Simulation summary

crystal; space group; system; functional; remark; result; experiment
VOCl; Pmmn; sheet, 1 layer; rev-vdW-DF2; -; cleavage energy Ecl 0.22 J m⁻²; -
Ni; Fm-3m; (001) surface, 5.2 Å film; DFT (PBE); -; magnetic moment per atom 0.68 Bohr magnetons per atom; -
Co2PtCu; Pmmm; -; DFT (PBEsol); -; heat of formation 0.04 eV per atom; -
RuPt4; -; thin film exposing the (001) face, around 14 Å thick, {110} surface in the parent cubic setting, substitutional Pd on the outermost Pt sites; DFT (PBE); -; workfunction 4.40 eV; -
Ni3Sn2Bi2; C2/m; (001) surface, 10.4 Å film; DFT (PBEsol); -; surface formation energy 0.74 J m⁻²; -
ordered In0.75Al0.25Te0.875S0.125; Amm2; -; MACE-MPA-0 (machine-learned potential); -; heat of formation -0.37 eV per atom; -
RuIrCo3(110); I4mm; film thickness 5.5 Å; DFT (PBEsol); -; workfunction 5.06 eV; -
rhombohedral BiFeO3; -; -; hybrid DFT (HSE06); -; "computed maximum gap around the Fermi energy 3.543 eV; computed electronic gap between occupied and empty levels 3.543 eV; largest local spin magnetic moment μ_spin 3.929 μB"; ordered moment = 3.8 μB (for Fe, approximate)
Cr2Cl3Br3; R3; sheet, 2 layers; DFT (LDA); doubtful; conduction band minimum below the vacuum level 4.88 eV; -
GaSe; -; neutral selenium vacancy in a sheet, 64-atom simulation cell; DFT (PBE); -; conduction band minimum below the vacuum level 4.44 eV; -
Co2HfSi2; I4/mmm; (100) surface, 5.5 Å film; RPBE; -; workfunction 4.38 eV; -
TiSnSe2Te2; Pm; neutral Se vacancy (next to 2 Sn and 1 Ti), 24-atom cell; r²SCAN+D3(BJ); -; DOS near EF (about ±0.4 eV) 0.396 states/eV per atom; -
SnSi5; P3m1; (11-20) surface, 7.9 Å film, hydrogen-capped; DFT (PBEsol); -; "slab thickness between the outermost non-H nuclei 6.357 Å; minimum pair distance r_min (H atoms omitted) 2.343 Å"; -
NiAl2(010); P21/m; film thickness 7.0 Å; PET-OMat-S (machine-learned potential); -; surface formation energy 1.12 J m⁻²; -
ordered Hf0.25Zr0.75O2; Pmm2; bismuth at the zirconium position (site 1 of 2), on 1 of 6 sublattice sites; rSCAN; -; "M_tot per cell 1 μB; largest local spin magnetic moment μ_spin 0.144 μB"; -
HfZrAs4; Pmn21; neutral Zr vacancy, 24-atom cell; DFT (PBEsol); -; DOS near EF (about ±0.4 eV) 0.319 states/eV per atom; -
Cu; Fm-3m; (111) surface, 12.6 Å film; DFT (LDA); -; workfunction 5.21 eV; work function = 4.85 eV ((111) face)
CdZn2O3(100); C2; film thickness 5.1 Å; DFT (PBE); -; conduction band minimum below the vacuum level 4.39 eV; -
LiGaS2; Pna21; (100) surface, 13.1 Å film; PBE0@PBE; -; VBM depth below vacuum 7.22 eV; -
NbTa2VSe8; P-1; -; hybrid DFT (HSE06); not the ground state; computed Eg 0.00 eV; -
2H-WS2; P63/mmc; sheet, 2 layers; DFT (LDA); -; cleavage energy Ecl 0.20 J m⁻²; -
Ge6S3Se2Te; P3m1; neutral Te-on-Se antisite (site 1 of 2), 36-atom cell, from the pure elements; DFT (PBE); doubtful: it includes the strain energy of another functional's geometry; E_f 0.66 eV; -
ScZnInO4; R3m; (11-20) surface, 6.9 Å film; DFT (LDA); -; VBM depth below vacuum 5.85 eV; -
Co3NiSi8; Cmmm; neutral antisite nickel on the silicon sublattice (next to 2 Co and 2 Ni), 24-atom supercell, referenced to the pure elements; DFT (PBEsol); -; E_f 1.26 eV; -